Within r2SCAN+SOC, Mn2C (space group Pnnm) is found to have a total magnetic moment per atom of 1.50 μB per atom.
Within DFT-PBEsol, MnCu4Hg5 (space group P4/mmm) (+2.4% biaxial strain in the (001) plane, other dimensions held) is found to have a total magnetic moment per atom of 0.39 μB per atom.